* bare Al(111), Cl atom (bonded to Ta; Cl-Ta 2.43 Å) of intact adsorbed TaCl5, coverage 0.91 per nm²: r²SCAN on r²SCAN+rVV10 geometries initial-state Bader charge of Cl (no core hole) -0.64 e, Bader charge of Cl with the core hole (hole charge included) -0.05 e, extra electrons in the adsorbate's Bader volumes with the core hole relative to the ground state (overestimate of charge transfer) 0.77
* Sb substituting for Se in freestanding pentagonal-structured monolayer PdSe2: rev-vdW-DF2 (remark: such values missed their lab check) (1+/0) level relative to the valence band maximum -0.24 eV, (1+/0) level's depth below the conduction band minimum 1.63 eV, (+1/0) charge transition level relative to the vacuum level -5.83 eV, (0/1−) level relative to the valence band maximum 0.78 eV, (0/1−) level's depth below the conduction band minimum 0.61 eV, (0/-1) charge transition level relative to the vacuum level -4.81 eV
* bond-breaking step HCOOH* → CHOH* + oxygen adatom on iridium (111) with a preadsorbed CH2CHCH2 density of 2.9 nm⁻², 1.03 nm² surface supercell: harmonic transition-state theory on optB88-vdW//rev-vdW-DF2 (remark: the same calculation in rev-vdW-DF2 missed its lab check on clean surfaces' barriers; any barrier to entering the layer is left out) base-10 logarithm of the reaction probability per incident gas molecule at 300 °C, if not blocked by the layer -7.5
* wurtzite-structure ZnO with 12.5% cation-site occupancy by scandium and 6.25% charge-compensating metal-site vacancies, zero external stress, random alloy modelled by one Zn39Sc6O48 SQS: r²SCAN+rVV10 (remark: not checked against measurements) longitudinal bulk acoustic wave velocity along the c axis, open circuit 5.70 km s⁻¹
* a Si dangling bond (backed by three N) with B in place of the Si near the interface of Si3N4 on the polar faces of Al0.25Ga0.75N, 1.0 Å into the amorphous Si3N4 from interface 2, the N face, (000-1), of Al0.25Ga0.75N against Si3N4: HISS (remark: one site in one model; not checked against measurements) passivation reaction energy (negative if exothermic) exchanging atoms with α-rhombohedral B and Si (Fermi level at mid-gap of Al0.25Ga0.75N) 0.54 eV
* SiH3I* → SiH2I* + H* on the Si-terminated Mo5Si3(110) surface: harmonic transition-state theory on RPBE//rev-vdW-DF2 (remark: it probably has a faster way to split; no saddle, as the path falls straight to the products) log10 of the forward rate coefficient in s⁻¹ at 200 °C 11.1, log10 of the forward rate coefficient in s⁻¹ at 300 °C 11.4, log10 of the forward rate coefficient in s⁻¹ at 400 °C 11.7, log₁₀(k_−1/s⁻¹), reverse step, per site with θ = 1 for each reacting adsorbate, T = 300 °C 5.0, log10 of the reactive sticking coefficient at 300 °C -0.8
* amorphous 2:3:1 indium-gallium-zinc oxide, In atom (bonded to 5 O; to 6 O without the defect; 3.99 Å from the defect) at an O vacancy (charge 0; the missing O was bonded to 1 In, 2 Ga and 1 Zn; nearest metals In at 1.6 Å, Ga at 1.7 Å, Ga at 2.3 Å, Zn at 2.8 Å and Ga at 3.4 Å): DFT (r2SCAN) (remark: not checked against measurements; a learned potential made the glass; with the core hole its sign may differ) initial-state indium 1s core-electron binding energy minus its mean value in the film without defects 0.01 eV, change in the atom's initial-state In 1s binding energy on introducing the defect -0.01 eV
* clean W(110) surface, O atom (bonded to C, and to W of the surface) of intact adsorbed W(CO)6, adsorbed at an areal density of 0.88/nm²: r²SCAN+rVV10 (remark: partly dissociated, with a bond stretched by over 18%; at best metastable, as a reacted form is lower) d(O–C) 1.27 Å, distance from adsorbate O to the bonded surface W atom 2.14 Å, Δz above the uppermost heavy atom of the adsorbate-free surface 2.2 Å
* C on Hf's site near the interface of amorphous HfO2 on amorphous SiO2, 0.1 Å into the amorphous SiO2 from interface 2, at a site bonded to 7 O: hybrid DFT (HSE06) (remark: one site in one model; a metastable level; includes a wider rearrangement of the stack; not converged with the cell's size; this method missed its lab check; includes rebonding) vertical transition level relative to the a-HfO2 valence band maximum, q = -3 → -4 5.96 eV, Franck-Condon relaxation energy in charge state -4 after the vertical transition from -3 1.75 eV, vertical transition level relative to the a-HfO2 valence band maximum, q = -4 → -3 2.35 eV, Franck-Condon relaxation energy in charge state -3 after the vertical transition from -4 1.86 eV, total mass-weighted displacement, -3/-4 11.2 amu^½ Å
* zinc-blende gallium antimonide (space group #216), zinc-tellurium pair (Zn_Ga–Te_Sb), ground-state structure at each charge state q: hybrid DFT (HSE06) (remark: not checked against measurements) change in defect formation energy at -1.5% volumetric strain under hydrostatic deformation, charge state 0 9 meV, change in defect formation energy at +1.5% volumetric strain under hydrostatic deformation, charge state 0 -10 meV, change in defect formation energy at -2% biaxial strain in the (001) plane, most favorable orientation, charge state 0 8 meV, change in defect formation energy at +2% biaxial strain in the (001) plane, most favorable orientation, charge state 0 -20 meV, change in defect formation energy at -1% strain under uniaxial stress along [110] for charge state 0, most favorable orientation 1 meV, change in defect formation energy at +1% strain under uniaxial stress along [110] for charge state 0, most favorable orientation -5 meV
* SiC (polytype 4H, P63mc) with 7.6×10²⁰ cm⁻³ of O impurities at 1.56% occupancy of the Si sublattice, ordered neutral dopant array, h-type site with 4 carbon neighbours, undoped r2SCAN cell, mirror (m) site symmetry, no spin-orbit coupling: HSE06 on r²SCAN geometries (remark: not checked against measurements; another form is close in energy, and other methods may prefer it; other states lie between the host-like edges) computed Δ(E_C − E_V) on doping for the host-like band edges 0.015 eV, computed minimum filled-to-empty band gap E_gap of the doped material across the Brillouin-zone sampling points 1.578 eV
* bare silicon (001) wafer surface, 2×1 reconstructed, reaction B2H6(g) → BH3* + BH3* (dissociative adsorption; the two halves go to opposite ends of two neighbouring dimers) at whichever two nearby dimer atoms give the lowest path (bare Si and bare Si), surface cell area 2.36 nm²: r²SCAN+rVV10 (remark: this method missed its lab check on barriers) transition state energy with respect to the isolated reactants -0.32 eV
* zinc-blende CdTe (space group F-43m), O on Te's site: DD-RSH-CAM (remark: spin-orbit coupling matters here, and is left out; a charge may not be stable) (0/1−) level relative to the valence band maximum 1.96 eV, (0/1−) level's depth below the conduction band minimum 0.01 eV
* oxygen vacancy (V_O) in amorphous indium gallium oxide with In:Ga = 1:1, 180-atom model no. 7: HISS (remark: a learned potential made the glass; not checked against measurements) CTL (+2/0) depth from the CBM, most stable site at each charge 0.00 eV
* gallium zinc oxide (amorphous, 1 Ga per 1 Zn), O atom (bonded to 2 Ga and 1 Zn at 1.84 to 2.02 Å), pristine, quenched model 5: DFT (r2SCAN) (remark: such values missed their lab check; a learned potential made the glass) ¹⁷O quadrupole coupling C_Q (eQV_zz/h) 5.41 MHz, asymmetry parameter of the nuclear quadrupole interaction 0.35
* Si3N4 on the polar planes of GaN, N atom (bonded to 4 Ga at 1.91 to 2.00 Å; 2.3 Å from the defect's centre; 6.0 Å into the GaN from the interface at the N face (000-1) of GaN) at interstitial H (charge -1; 4.7 Å into the GaN from the interface at the N face (000-1) of GaN) in a stack: PBEsol ΔSCF on HSE06 geometries (remark: atoms' shifts narrowly missed their lab check; one small model of the interface) E_B(N 1s) − ⟨E_B⟩(N 1s inside defect-free GaN) -0.55 eV, ΔE_init(N 1s) relative to the mean binding energy inside defect-free GaN -0.52 eV, core-hole screening term in the nitrogen 1s photoemission shift from the mean line inside the GaN before the defect is introduced -0.03 eV
* HfSe2 monolayer capped by ZrSSe (Se-Zr-S from the bottom), with the cap layer shifted 5/6 of the long in-plane cell diagonal from AbC CaB stacking, commensurate cell strained to a common lattice, A/B/C lettering from the lowest plane up, upper case for anions, AbC AbC at a shift of 1/3: r²SCAN+rVV10 (remark: not checked against measurements) bilayer energy minus that of the AbC AbC stacking sequence 57.18 meV per unit cell, perpendicular distance between facing atomic planes of neighbouring layers 3.500 Å, electrostatic potential difference (vacuum above minus vacuum below) 47.5 mV
* ferroelectric orthorhombic hafnia, hydrogen-nitrogen pair (H_i–N_O), charge -1, spin 1/2, on the O site with 3 Hf at a mean 2.10 Å, about C1 symmetry, nucleus: O with 3 Hf at 2.02 to 2.18 Å, 3.59 Å from the atom with the most spin: r²SCAN on HSE06 geometries (remark: this charge is never the stable one; the electron may be partly the host's own; in a test radical the isotropic part was over 25% off the all-electron value) ¹⁷O isotropic hyperfine coupling constant -25.5 MHz, ¹⁷O dipolar hyperfine coupling T (A∥ = a_iso + 2T) -4.72 MHz
* 6-atom iridium cluster supported on hydroxylated α-Al2O3(0001) bearing 15.3 bridging OH per square nanometre, most stable configuration found, no reaction with the surface: HSE06+D3(BJ)//r²SCAN+rVV10 (remark: the same calculation in r2SCAN+rVV10 missed its lab check; the intact adatom is only metastable) energy released per atom when isolated adatoms aggregate into the cluster (positive if exothermic) 2.59 eV
* rock-salt magnesium oxide, zirconium replacing magnesium, charge +1, spin 1/2, about D4h symmetry, nucleus: O with 5 Mg at 2.06 to 2.14 Å and 1 Zr at 2.18 Å, 2.18 Å from the atom with the most spin, mean of 4 alike: hybrid DFT (HSE06) ¹⁷O isotropic hyperfine coupling constant -0.54 MHz, ¹⁷O dipolar hyperfine coupling T (A∥ = a_iso + 2T) -6.88 MHz, ¹⁷O quadrupole coupling constant -0.86 MHz, nuclear quadrupole coupling asymmetry η 0.74, spin density integrated over the atom's Voronoi cell 0.060 electrons, PAW-sphere p spin population of the atom 0.020 electrons
* indium gallium oxide (amorphous, 1 In per 2 Ga), O atom (bonded to 3 In and 1 Ga; 2.64 Å from the defect) at an O vacancy holding one H (charge -1; as H on metal; the missing O was bonded to 1 In and 2 Ga; nearest metals Ga at 1.5 Å, In at 1.6 Å, Ga at 2.3 Å, Ga at 3.3 Å and In at 3.4 Å): DFT (r2SCAN) (remark: not checked against measurements; a learned potential made the glass; metals trap two of the electrons, and in HSE06 such forms are almost never as stable as charge +1; without the cell's charged background, about 0.2 eV higher per unit of positive charge; with the core hole its sign may differ) initial-state oxygen 1s core-electron binding energy minus its mean value in the film without defects -0.16 eV, change in the atom's initial-state O 1s binding energy on introducing the defect -0.01 eV
* rutile GeO2 (space group P42/mnm), As on Ge's site next to Si on Ge's site, charge +1: DFT (r2SCAN) avg. Bader charge (2 O sites, 2.8 Å from defect center) -1.40 e, Bader atomic charge at a single O site (distance to defect centre: 2.9 Å) -1.23 e, Bader atomic charge at a single O site (distance to defect centre: 3.4 Å) -1.40 e, Bader atomic charge at a single O site (distance to defect centre: 3.5 Å) -1.23 e, avg. Bader charge (2 Ge sites, 3.9 Å from defect center) 2.58 e
* amorphous InGaZnO4, reaction In-O + H2S → In-SH + H-O of one molecule with one In-O bond, at one 2.23 Å bond picked for a low transition state, with the attacked In bonded to 6 O, and the leaving O to 1 Ga, 2 Zn and 1 In at angles of 95°, 123° and 126° to the bond: PBE0-D3(BJ) on r²SCAN+rVV10 geometries (remark: the same calculation in r2SCAN+rVV10 missed its lab check on reaction energies; a learned potential made the glass; other bonds change too; the search is unsure in glasses with a metal; the molecule falls apart with no barrier) ΔE_r with respect to the isolated gas molecule and the empty glass host (exothermic if < 0) -0.06 eV
* elementary step SiH3Cl* → SiH2Cl* + H* on the Si termination of TaSi2(10-12) at 6.5 nm⁻² I precoverage, 1.53 nm² surface supercell: rev-vdW-DF2 (remark: this method missed its lab check on clean surfaces' barriers; the barrier may be far too high, as the path may not begin at the reactant's lowest pose; the surface itself rearranges; the layer rearranges into a higher form than its reference, and a lower one may exist; the search may have missed a lower arrangement of the layer; getting through the layer probably has a higher barrier) TS energy vs. gas-phase reactant 0.71 eV
* gas-phase dissociative ionization e⁻ + Mg(OH)(Me-amd) → Mg(Me-amd)⁺ + OH + 2 e⁻, Me-amd: N,N'-dimethylacetamidinato: B2GP-PLYP-D3(BJ)//ωB97X-D3(BJ) (remark: not checked against measurements) thermodynamic threshold (T = 0 K) 10.67 eV
* CH2OH adsorbed on Mo(110) precovered with 1.7 C6H6 per nm², 1.75 nm² cell: rev-vdW-DF2 minimum bond length from adsorbed-species carbon to surface molybdenum 2.25 Å, minimum bond length from adsorbed-species oxygen to surface molybdenum 2.28 Å, max. C-H bond length (adsorbate) 1.13 Å, r(C–O) within the adsorbate 1.51 Å, r(O–H) within the adsorbate 0.98 Å
* 4H-silicon carbide (space group #186), pair made of a missing carbon atom and vanadium replacing silicon, hexagonal-site C plus hexagonal-site Si, spin moment 2 μB at q = +1, 1 μB at q = 0: DFT (r2SCAN) (remark: the spin is unsure; this method missed its lab check) (1+/0) level relative to the valence band maximum 1.06 eV, (1+/0) level's depth below the conduction band minimum 1.55 eV
* WSSe (Se-W-S upward) atop WSSe (S-W-Se upward) in the stacking halfway from AbA BcB to AbA CaC, biaxial strain of +4%, stacking sequence read from the bottom up, capital letters denote anions: HSE06-D3(BJ) on r²SCAN+rVV10 geometries (remark: not checked against measurements; sensitive to the layer spacing, which this method didn't relax) relative energy with respect to AbA BcB stacking 28.18 meV per unit cell
* zinc-blende boron nitride, vacancy-carbon pair (v_B–C_B), charge 0, spin 1, about Cs symmetry, nucleus: C with 4 N at 1.40 to 1.53 Å, part of the defect, 4.04 Å from the atom with the most spin: PBEsol on HSE06 geometries ¹³C Fermi contact term a -0.30 MHz, dipolar part of the ¹³C hyperfine interaction, (A∥ − A_iso)/2 0.36 MHz, spin density integrated over the atom's Voronoi cell 0.000 electrons
* (0001)-oriented β-Si3N4 capped with F and NH at respective areal densities of 6.0 and 6.0 per nm², etch step (*N)2(*NH)SiF + HCl(g) → (*N)(*NH)SiClF + *NH (HCl breaking the Si-N back bond (to *N)), 1.50 nm² supercell: RPBE//r²SCAN+rVV10 (remark: r2SCAN+rVV10 missed its lab check on barriers; a higher saddle may lie on the way; the saddle covers only a later part of the step) activation energy from the adsorbed state 2.06 eV, barrier height relative to the separated reactants 2.15 eV, overall energy barrier (largest rise from any state to a later one) 2.15 eV
* aqueous [Ge(C2H4O2)(OH)(H2O)]⁺, trigonal pyramidal, singlet, ligand bound by 1 carboxyl O, protonated at carboxyl O; ligand, in any protonation state: acetate: B3LYP-D4/C-PCM with 12 explicit outer waters (remark: a species may have a lower form) average Ge–O(carboxyl) bond length 2.103 Å, ⟨r(Ge–O_OH)⟩ 1.881 Å, average germanium–water bond length 1.989 Å, number of hydrogen bonds donated to outer-sphere water molecules 3, hydrogen-bond number N_HB (donor: outer waters, acceptor: solute) 2
* Pd2Al3 (space group #164), free-standing 1.48 nm thick (11-20) film, number of atomic layers: 7, T: 300 K, transport axis: [0001]: DFT (r2SCAN) (remark: not checked against measurements) ballistic conductance normalised to width 10.2 G₀/nm, ballistic conductance per unit area 0.533 ×10¹⁵ S/m², ballistic conductance per unit area relative to bulk 1.23, CRTA conductivity divided by the bulk value at identical τ 0.961